DFT results

r2SCAN on HSE06 geometries gives the (Zn_{Si} + Crᵢ) complex in Si (charge -1, spin 5/2, about C3v symmetry, nucleus: Cr with 1 Zn at 2.48 Å and 9 Si at 2.51 to 2.78 Å, part of the defect and with the most spin) (remark: not checked against measurements) a ⁵³Cr quadrupolar coupling constant CQ of 5.03 MHz.